DFT results

HSE06 predicts that a neutral Cl vacancy in Cs2TeCl4I2 (I4/mmm) (36-atom cell, from the pure elements) has a formation enthalpy of 1.69 eV.
MACE-MPA-0 (machine-learned potential) predicts that Sc4Cu4Al4InSn3 (Immm) has a shear modulus (VRH average) of 48.53 GPa, a polycrystalline Young's modulus (Hill) of 121.6 GPa, a maximum zone-centre vibrational frequency of the computational cell of 296.1 cm^-1, a mixing enthalpy with respect to Pmmm ScCuAlSn and Pmmm ScCuAlIn of -1.740 meV atom⁻¹, a Hill-averaged Poisson ratio of 0.253 and a polycrystalline P-wave velocity of 5.012 km/s.
r2SCAN gives the (010) surface of cotunnite-type MnF2 (Pnma) (10.5 Å film) (remark: not the ground state; doubtful: the cells may differ in a second way, such as a distortion that only some of them made, so their differences needn't come from the stated change) a calculated bandgap of 2.52 eV. In experiments on bulk MnF2 (rutile, P42/mnm), the band gap is 9.0 eV.
PET-MAD-S 1.6+D3(BJ) (machine-learned potential) predicts that the Se_{S} defect in stannite HgCu2GeS4 (I-42m) (site fraction 1/16) has a substitution energy E_sub of 0.36 eV.
r2SCAN gives Rb2CuAuCl2Br4 (I4/mmm) an a-axis lattice constant of 7.493 angstrom and a lattice constant c of 10.71 angstrom.
PBEsol gives the (010) facet of orthorhombic Ru5V7 (Cmmm) (6.3 Å thick) a vacuum work function of 4.83 eV.
PBEsol gives TiGa6AlAs8 (P1) (far pair) a calculated gap between the highest occupied and lowest unoccupied levels of 0.000 eV.
r2SCAN gives trigonal Ga2B4As3Sb3 (P3m1) an a-axis lattice constant of 3.757 angstrom and a lattice constant c of 18.56 angstrom.
DSH gives the V_{Bi}× defect in rhombohedral CrBiF6 (R-3) (32 atoms per supercell) a calculated gap between the highest occupied and lowest unoccupied levels of 5.492 eV, a net magnetic moment of the simulation cell (spin only) of 9 μ_B and a largest single-site spin moment (m_max) of 2.919 μ_B.
HSE06 gives the F_{O} defect (site 2 of 3) in monoclinic Ru2O5 (C2/c) (site fraction 1/20) (remark: doubtful: it includes the strain energy of another functional's geometry) a substitution energy E_sub of -1.84 eV.
PET-MAD-S 1.6+D3(BJ) (machine-learned potential) gives triclinic Cu4YLa3S4Te4 (P1) a V/N of 22.8 Å³ per atom.
LDA gives a (110)-oriented slab of Co2NbMg (~11 Å thick, outermost Mg replaced by Ga) (remark: doubtful) a vacuum work function of 4.63 eV.